Computed values

formula	space group	functional	E_surf [J/m^2]
BaPt (202̄1) surface	P6₃/mmc, hexagonal	r²SCAN+rVV10	0.88